DFT results

In4TeSe2S [P3m1] | PBE+D3(BJ) | cell parameter a 4.070 angstrom | unit cell dimension c 16.81 angstrom | crystallographic density D_x 5.349 g/cm^3 | nearest-neighbor distance averaged over all atoms 2.680 angstrom
SnHfSi2O8 [I-4m2] | PBE | cell parameter a 6.610 angstrom | unit cell dimension c 6.051 angstrom | crystallographic density D_x 6.046 g/cm^3 | nearest-neighbor distance averaged over all atoms 1.722 angstrom
W4SeS7 [Cm], under biaxial strain of -1.6% in the (100) plane | PBE+D3(BJ) | cell parameter a 25.18 angstrom | unit-cell parameter b 3.118 angstrom | unit cell dimension c 5.399 angstrom | crystallographic density D_x 8.330 g/cm^3 | nearest-neighbor distance averaged over all atoms 2.407 angstrom | shortest W nearest-neighbour distance 2.392 angstrom
LiFe3F7 [C2/c] | PBE+U | cell parameter a 12.50 angstrom | unit-cell parameter b 7.172 angstrom | unit cell dimension c 7.523 angstrom | β angle of the conventional unit cell 125.2 °
W2MoSi6 [C2/m] | PBEsol | cell parameter a 8.451 angstrom | unit-cell parameter b 3.198 angstrom | unit cell dimension c 9.606 angstrom | crystallographic density D_x 8.737 g/cm^3 | nearest-neighbor distance averaged over all atoms 2.592 angstrom | β angle of the conventional unit cell 112.3 °
Sn3SiGe4 [P3m1], -1.2% biaxial strain in the (11-20) plane | PBEsol | cell parameter a 4.182 angstrom | unit cell dimension c 13.68 angstrom | crystallographic density D_x 5.357 g/cm^3 | nearest-neighbor distance averaged over all atoms 2.504 angstrom | shortest Sn nearest-neighbour distance 2.587 angstrom | distance from Sn to its farthest first-shell neighbor 2.802 angstrom
PdPtGe2 [Pmc21] | PBEsol | cell parameter a 3.644 angstrom | unit-cell parameter b 6.138 angstrom | unit cell dimension c 5.728 angstrom | crystallographic density D_x 11.58 g/cm^3 | nearest-neighbor distance averaged over all atoms 2.485 angstrom | shortest Pt nearest-neighbour distance 2.476 angstrom
Al2Ga3InN6 [Cm] | PBE | cell parameter a 11.97 angstrom | unit-cell parameter b 3.239 angstrom | unit cell dimension c 7.714 angstrom | crystallographic density D_x 5.313 g/cm^3 | nearest-neighbor distance averaged over all atoms 1.941 angstrom | β angle of the conventional unit cell 105.1 °
Zn4CdS5 [P3m1], under biaxial strain of +2% in the (0001) plane | r2SCAN | cell parameter a 3.939 angstrom | unit cell dimension c 31.59 angstrom | crystallographic density D_x 4.179 g/cm^3 | nearest-neighbor distance averaged over all atoms 2.358 angstrom | shortest S nearest-neighbour distance 2.329 angstrom | distance from S to its farthest first-shell neighbor 2.542 angstrom
GeSi4C5 [Cm], +1.5% biaxial strain in the (100) plane | r2SCAN | cell parameter a 16.44 angstrom | unit-cell parameter b 3.122 angstrom | unit cell dimension c 4.536 angstrom | crystallographic density D_x 3.635 g/cm^3 | nearest-neighbor distance averaged over all atoms 1.827 angstrom | shortest Ge nearest-neighbour distance 1.961 angstrom
Co3Ta2ZrB5 [P63/mmc] | PBE | cell parameter a 3.306 angstrom | unit cell dimension c 26.60 angstrom
AgTe3 [Im-3m], +1.5% strain applied along the [111] axis | PBE | cell parameter a 6.154 angstrom | crystallographic density D_x 6.995 g/cm^3 | nearest-neighbor distance averaged over all atoms 3.077 angstrom | shortest Ag nearest-neighbour distance 3.077 angstrom | distance from Ag to its farthest first-shell neighbor 3.077 angstrom | average transverse strain -0.562 %
InAl2N3 [Cmc21] | r2SCAN | cell parameter a 3.229 angstrom | unit-cell parameter b 17.18 angstrom | unit cell dimension c 5.152 angstrom | crystallographic density D_x 4.900 g/cm^3 | nearest-neighbor distance averaged over all atoms 1.928 angstrom | shortest In nearest-neighbour distance 2.118 angstrom
InGa3AsSb3 [R3m] | PBE | cell parameter a 8.765 angstrom | unit cell dimension c 10.76 angstrom | crystallographic density D_x 5.317 g/cm^3 | nearest-neighbor distance averaged over all atoms 2.624 angstrom
PtIrGeSi [Pm], under biaxial strain of +1% in the (010) plane | PBE | cell parameter a 5.625 angstrom | unit-cell parameter b 3.600 angstrom | unit cell dimension c 6.235 angstrom | crystallographic density D_x 12.84 g/cm^3 | nearest-neighbor distance averaged over all atoms 2.458 angstrom | shortest Ge nearest-neighbour distance 2.478 angstrom
Er2CoSn2 [C2/m] | PBE | cell parameter a 10.79 angstrom | unit-cell parameter b 4.384 angstrom | unit cell dimension c 10.79 angstrom | β angle of the conventional unit cell 116.5 °